Computed values

With r2SCAN ΔSCF on r2SCAN+rVV10 geometries, we obtain for a surface Ru atom (bonded to 9 Ru, and to 2 C of the adsorbate; 0.1 Å above the adsorbate-free surface's top heavy atom) beside intact adsorbed imidazole on bare Ru(0001) surface (adsorbed at a surface density of 0.99 × 10¹⁴ per cm²) (remark: its lab check passed, but had no case like this) a core-level Ru 3d5/2 binding energy (from the Fermi level, calibrated to one measured line) of 279.67 eV, a core-level Ru 3d5/2 binding-energy shift (relative to the substrate's own line) of -0.32 eV, an initial-state part of the Ru 3d5/2 shift (relative to the substrate's own line) of -0.37 eV and a final-state (screening) part of the Ru 3d5/2 shift (relative to the substrate's own line) of 0.05 eV.

With HSE06 on r2SCAN+rVV10 geometries, we obtain for Al/Ta co-substituted anatase TiO₂ with 1 Al and 1 Ta on the Ti sublattice per 8 f.u. (lowest-energy config. found, stress σ = 0) (remark: the same calculation in r2SCAN+rVV10 missed its lab check; these methods wrongly put other TiO2 phases below rutile) an energy relative to the rutile phase of -88.0 meV per formula unit.

With DFT-r2SCAN, we obtain for the F_N–As_N pair in wurtzite gallium nitride (space group P6₃mc) (charge 0, atom: F with 3 Ga at 1.92 to 2.46 Å, part of the defect) a Bader charge of F (ground state) of -0.83 e.

With RPBE//rev-vdW-DF2, we obtain for Al(N,N'-diisopropylacetamidinato)(CH₃)₂ on Al/Co-terminated CoAl(110) (iPr-amd: N,N'-diisopropylacetamidinate) (remark: the same calculation in rev-vdW-DF2 missed its lab check) an adsorption energy (negative if bound) of 1.24 eV and a formation energy (against Al(s), CH4(g), NH3(g) and H2(g)) of 9.84 eV.

Calculations on single Ta adatom on a free-standing pristine 1H-MoSe₂ monolayer (transition-state structure for through-plane migration across the sheet) with r2SCAN+rVV10 (remark: the top is a crossing of two electronic states; the highest hop lies on one face, not in the crossing) yield a distance from the sheet's mid-plane of 2.82 Å, a Bader charge of Ta of 1.07 e, a Hirshfeld moment of Ta of 2.15 μB, a net spin moment of 5 μB, a shortest Ta-Se distance of 2.40 Å and a shortest Ta-Mo distance of 2.85 Å.

With LAK on r2SCAN geometries, we obtain for the 18 Ga atoms in In-Ga-Zn oxide (amorphous, 1:1:2 metal atomic ratio) (defect-free, melt-quenched sample 2) (remark: such values missed their lab check; a learned potential made the glass) a mean size of the quadrupole coupling C_Q of ⁷¹Ga (over all) of 15.5 MHz and a mean size of the quadrupole coupling C_Q of ⁷¹Ga (over the 16 bonded to 4 O) of 16.2 MHz.

Calculations on the initial uptake of Si2H6 with no inhibitor on Si(110), with one H on each top Si atom versus amorphous SiO2 with 4.1 OH per nm² (P_prec = 10 Pa) with transition-state theory on ωB97M-V//r2SCAN+rVV10 (no better than guessing on published processes) (remark: r2SCAN+rVV10 missed its lab check on sticking probabilities; first steps on ideal surfaces, not a film's selectivity; one patch of a glass that a learned potential made; the slab has a lower form; this approach missed its lab check on selectivity) yield a log10 of the uptake rate on H-terminated Si(110) over that on SiO2 (400 °C) of -8.0, a log10 of the uptake rate on H-terminated Si(110) over that on SiO2 (500 °C) of -6.8 and a log10 of the uptake rate on H-terminated Si(110) over that on SiO2 (600 °C) of -5.9.

With DFT-HSE06, we obtain for Ga on S's site in free-standing monolayer GaS (remark: such values missed their lab check) a transition level above valence band (0/-1) of 1.79 eV, a transition level below conduction band (0/-1) of 1.45 eV and a transition level relative to the vacuum level (0/-1) of -4.99 eV.

With rev-vdW-DF2//r2SCAN+rVV10, we obtain for the reaction HCl(g) → Cl(surface) + 1/2 H2(g) on initially clean GaAs(110) after adsorption of 5.9 Cl atoms per nm² (cell area 1.35 nm²) (remark: r2SCAN+rVV10 missed its lab check on metals; a rebuilt layer, which a real surface needn't reach) a mean reaction energy (from zero up to this coverage) of -0.97 eV.

With PBEsol ΔSCF on r2SCAN geometries, we obtain for a Hf atom (bonded to 8 O at 2.14 to 2.28 Å; 3.1 Å into the monoclinic HfO2(010) from the electrode's outer plane) in a stack of stack of HfO₂ (monoclinic, (010) orientation) between TiN(001) electrodes with its oxygen content raised by 3.7 atoms/nm² (remark: atoms' shifts narrowly missed their lab check; one small model of the interface; the shift's zero is unsure by a few tenths of an eV; the frozen core made Hf's shifts 21% too large in test molecules) a core-level Hf 4f binding-energy shift (relative to the mean line 3 to 5.5 Å from the metal in the monoclinic HfO2(010)) of 0.24 eV, an initial-state part of the Hf 4f shift (relative to the mean line 3 to 5.5 Å from the metal in the monoclinic HfO2(010)) of 0.43 eV and a final-state (screening) part of the Hf 4f shift (relative to the mean line 3 to 5.5 Å from the metal in the monoclinic HfO2(010)) of -0.19 eV.

Calculations on the activated complex through which WF₆ and AlH(CH₃)₂ exchange ligands in the gas phase to form WHF₅ and Al(CH₃)₂F (step 1 of the 2-step singlet mechanism) with ωB97X-D3(BJ) yield a magnitude of the imaginary frequency of 196 cm-1 and a total Hirshfeld charge on the first reactant's atoms of 0.16 e.

Calculations on the gas-phase protolysis MoO2Cl2 + (CH3)2NNH2 → MoO2(CH3N(CH3)NH)Cl + HCl with transition-state theory with Eckart tunneling on CCSD(T)//ωB97X-D3(BJ) (remark: the same calculation in ωB97M-V missed its lab check on rates; its basis overbinds saddles with such heavy atoms, so the barrier is probably too low) yield a log10 of the rate constant in cm³ molecule⁻¹ s⁻¹ (100 °C, high-pressure limit) of -17.0, a log10 of the rate constant in cm³ molecule⁻¹ s⁻¹ (200 °C, high-pressure limit) of -16.7, a log10 of the rate constant in cm³ molecule⁻¹ s⁻¹ (300 °C, high-pressure limit) of -16.5 and a log10 of the rate constant in cm³ molecule⁻¹ s⁻¹ (400 °C, high-pressure limit) of -16.3.

With DFT-PBEsol, we obtain for Hf₀.₂₅Zr₀.₇₅O₂ in the polar orthorhombic phase (space group Pca2_1, No. 29) with uncompensated V_O on 1.56% of O sites (cell and ions relaxed to zero stress, single Zr₂₄Hf₈O₆₃ SQS cell) (remark: not checked against measurements) a calculated band gap (counting any defect levels) of 1.4 eV.

Calculations on Zn_Sn in free-standing puckered monolayer SnS with DFT-HSE06 yield a most stable charge with Fermi level in mid gap of 0.00 e, a highest stable charge of 2 e and a lowest stable charge of 0.00 e.

With r2SCAN with semicore states, we obtain for an O atom (bonded to 1 In, 2 Ga and 1 Zn at 1.90 to 2.17 Å) in In-Ga-Zn oxide (amorphous, 4:1:1 metal atomic ratio) (defect-free, melt-quenched sample 4) (remark: such values missed their lab check; a learned potential made the glass) a quadrupole coupling C_Q of ¹⁷O of 3.13 MHz.

With ωB97X-D3(BJ), we obtain for gaseous W(O)Me2⁺ (doublet, cation of: dimethyloxotungsten) a Hirshfeld charge on the W atom of 0.98 e, a Hirshfeld charge on the O atom of -0.18 e, a Hirshfeld charge on each methyl ligand of 0.10 e, a Hirshfeld spin population on the W atom of 0.97, a Hirshfeld spin population on the O atom of -0.02 and a Hirshfeld spin population on each methyl ligand of 0.02.

Calculations on TiCl₄ on the bare Cu₂O(111) surface (0.81 intact molecules per nm²) with r2SCAN+rVV10 (remark: distant slab atoms move, so it may depend on the cell's size; the surface is metastable, as it has a lower form) yield a net Bader charge on the adsorbate of -0.23 e and a vacuum level shift on adsorption of 0.32 eV.

With DFT-r2SCAN, we obtain for an O atom (bonded to 2 In and 2 Zn; 3.11 Å from the defect) at interstitial H (charge -1; as a hydroxyl; nearest metals Zn at 2.4 Å, Zn at 2.4 Å, Zn at 2.6 Å, In at 2.9 Å and In at 3.0 Å) in In-Ga-Zn oxide (amorphous, 2:1:2 metal atomic ratio) (remark: such values missed their lab check; a learned potential made the glass; it may ionize in a larger cell; metals trap two of the electrons, and in HSE06 such forms are almost never as stable as charge +1; includes a lasting rearrangement of the glass; the sign means little, as η is near 1) a quadrupole coupling C_Q of ¹⁷O of 3.06 MHz and a field-gradient asymmetry η of 0.96.

Calculations on a Ga atom (neighbours O at 1.82, 1.83, 1.88 and 1.88 Å; nearest metal Ga at 3.01 Å; 4.22 Å from the defect) at an O vacancy (charge +1; the missing O was bonded to 2 Ga and 2 Zn; nearest metals Ga at 1.9 Å, Zn at 1.9 Å, Zn at 2.5 Å, Zn at 3.0 Å and Ga at 3.1 Å) in amorphous Ga-Zn oxide (Ga:Zn = 1:1) with DFT-r2SCAN (remark: not checked against measurements; a learned potential made the glass; this method's Ga and In couplings were 30 to 70% too small in two measured radicals; the isotropic part lacks core polarization; this form is never the stable one in HSE06) yield an isotropic ⁶⁹Ga hyperfine coupling of 94.0 MHz, a principal ⁶⁹Ga hyperfine value (smallest in size) of 89.0 MHz, a principal ⁶⁹Ga hyperfine value (middle in size) of 89.0 MHz and a principal ⁶⁹Ga hyperfine value (largest in size) of 102 MHz.

With RPBE, we obtain for Ru_ML/Cu(111) (pseudomorphic) (remark: the added element's arrangement is assumed) a work function of 5.3 eV.

Calculations on the reaction O-H* + Ru(EtCp)2 → O-Ru(EtCp)* + EtCpH (Ru(EtCp)2 = bis(ethylcyclopentadienyl)ruthenium) at a full inhibitor layer of 3-hexyne (bound by hexyne + H* → C6H11*; 2.5 per nm²), less one molecule per cell, on a-HfO₂ with a surface OH coverage of 6.7 per nm² (supercell area of 1.19 nm²) with HSE06-D3(BJ)//r2SCAN+rVV10 (remark: not checked against measurements; crowded by its periodic images; from a constrained structure, not a true saddle; one patch of a glass that a learned potential made) yield an activation barrier (from the adsorbed state) of 2.69 eV.

Calculations on the reaction P-O + H2O → P-OH + H-O of one molecule with one P-O bond in amorphous phosphosilicate with a 1:8 phosphorus-to-silicon atom ratio (represented by Si₃₂P₄O₇₄) (one representative site, d(P–O) = 1.59 Å, ∠P–O–P = 133°, attacked P bound to 4 O, leaving O to 2 P) with PBE0-D3(BJ) on r2SCAN+rVV10 geometries (remark: barely checked against measurements; the glass is a bond-switching model; probably about 0.2 eV too low, to judge by coupled cluster on molecules; the highest of 2 saddles; the H passes by way of another atom; a higher saddle may lie on the way) yield a transition-state energy (relative to the free gas and the empty glass) of 1.64 eV and an activation barrier (from the molecule's lowest state beside the bond) of 2.11 eV.

With PBEsol + Landauer transport, we obtain for the bcc Mo(110) / C2/m CuAl(010) junction (lower crystal first, 19:2 ratio of surface cells, max. strain 0.6%, 2° between close-packed directions of adjacent crystals) (remark: the same calculation in r2SCAN missed its lab check on sharp joins of pure metals; an idealized interface) a specific resistance of 1.89 fΩ m², a mean electron reflection probability (incident from the lower Mo) of 72.9 %, a mean electron reflection probability (incident from the upper CuAl) of 49.4 % and a Landauer conductance per area of 0.3235 ×10¹⁵ S/m².

With DFT-r2SCAN, we obtain for an O atom (bonded to 2 Ga and 1 Zn; 3.13 Å from the defect) at interstitial H (charge -1; as a hydroxyl; nearest metals Zn at 2.4 Å, Ga at 2.5 Å, Zn at 2.6 Å, Ga at 2.7 Å and Zn at 2.7 Å) in In-Ga-Zn oxide (amorphous, 1:2:1 metal atomic ratio) (remark: not checked against measurements; a learned potential made the glass; it may ionize in a larger cell; metals trap two of the electrons, and in HSE06 such forms are almost never as stable as charge +1; without the cell's charged background, about 0.2 eV higher per unit of positive charge; with the core hole its sign may differ) an initial-state O 1s binding-energy shift (relative to its element's mean in the defect-free film) of 0.02 eV and an initial-state O 1s binding-energy shift (relative to the same atom without the defect) of 0.00 eV.

Calculations on the dissociation step *Hf(NH)Cl₄ → *HfCl₄ + *NH on the (100) facet of HfN terminated by both Hf and N with harmonic transition-state theory on rev-vdW-DF2 (remark: this method missed its lab check on barriers; the program warned about an electronic state; the barrier may be too low, as DFT didn't follow the whole path) yield a log10 of the forward rate constant in s⁻¹ (200 °C) of -8.8, a log10 of the forward rate constant in s⁻¹ (300 °C) of -5.1, a log10 of the forward rate constant in s⁻¹ (400 °C) of -2.5 and a log10 of the backward rate constant in s⁻¹ (300 °C, per site at unit coverages) of 3.8.

Calculations on SiF₃ on the silicon-terminated PtSi(011) surface, Miller index referred to axes b < a < c with optB88-vdW//rev-vdW-DF2 (remark: the same calculation in rev-vdW-DF2 missed its lab check) yield a formation energy (against HF(g), SiH4(g) and H2(g)) of -4.86 eV.

Calculations on the reaction Mo((CH3)3CN)2(N(CH3)2)2* → Mo(CH3C(CH2)(CH3)N)((CH3)3CN)(N(CH3)2)2* + H* on Mo(110) precovered with 1.1 (CH3)3CN per nm² (1.75 nm² cell) with rev-vdW-DF2 yield a C-H distance in the transition state (breaking bond) of 1.57 Å, a magnitude of the transition state's imaginary frequency (rigid slab) of 1109 cm-1, a net Bader charge on the adsorbate in the transition state of -1.96 e and a zero-point correction to the forward barrier of -0.18 eV.

Calculations on the etch step (*Si)2(*SiF)SiF + HCl(g) → (*Si)2SiClF + *SiHF (HCl breaking the Si-Si dimer bond) on (2×1)-reconstructed Si(100) surface with each dimer atom capped by a single F (in-plane cell area of 1.18 nm²) with HSE06-D3(BJ)//r2SCAN+rVV10 (remark: not checked against measurements) yield an adsorption energy before reaction (negative if bound) of -0.19 eV and a reaction energy (from the separated reactants to the product) of -1.09 eV.

With r2SCAN on r2SCAN+rVV10 geometries, we obtain for a Br atom (bonded to Hf; one of 4 alike) of intact adsorbed HfBr4 on dehydrated a-SiO₂ (strained, exposed Si sites, 1.4 free OH nm⁻²) (adsorbed at a surface density of 0.69 × 10¹⁴ per cm²) (remark: one small patch, and a learned potential made the glass; the surface is metastable, as it has a lower form; at best metastable, as a reacted form is lower) a Bader charge of Br (ground state) of -0.58 e, a Bader charge of Br (with the core hole, counting its charge) of 0.12 e, an adsorbate's gain of Bader electrons with the core hole (which overstates the charge transfer) of 0.08 and a range of the initial-state Br 3d5/2 shifts over the like atoms (highest less lowest) of 0.18 eV.

With HSE06 on r2SCAN geometries, we obtain for crystalline GaAs (F-43m) containing 6.25 Mg_Ga impurities per hundred Ga sites (1.4×10²¹ cm⁻³) (without spin-orbit coupling, periodic arrangement of neutral dopant atoms, undoped bulk r2SCAN cell dimensions) (remark: not checked against measurements) a Fermi level below the valence band edge (undoped host with as many holes in rigid bands) of 0.354 eV and a density of states at the Fermi level (undoped host with as many holes in rigid bands) of 6.2e+21 per eV per cm³.

Calculations on the Σ5 (001) twist grain boundary in bcc Ta with DFT-r2SCAN yield a shortest Ta-Ta distance of 2.78 Å.

With optB86b-vdW, we obtain for a MoSSe monolayer stacked on a WSe₂ monolayer in the AbA CaC configuration with its Se-Mo-S planes running upward (site order bottom to top, uppercase = anion, coherently strained layers) (remark: not checked against measurements) a valence band maximum relative to the vacuum above of -5.962 eV and a conduction band minimum relative to the vacuum above of -4.699 eV.